First-principles data

RPA@PBEsol gives CoNiPt₂ (space group P4/mmm) (remark: doubtful: it includes the strain energy of another functional's geometry) a mixing energy relative to CoPt and NiPt in the P4/mmm structure of -4.797 meV per atom.